crystal  space group  system  method  mean electron mass [electron masses]
tetragonal Ca4ZnO5  I4/mmm  ε_[001] = -0.8%, uniaxial  PBE  0.47
trigonal WMoSSe3  P3m1  -  PBE+D3(BJ)  0.59